First-principles data

Yb2Cu2In intermetallic (No. 127) by r²SCAN => D(EF) 0.89 per eV per atom
yttrium scandium sulfide (YSc4S5) (No. 71) by r²SCAN => D(EF) 0.51 per eV per atom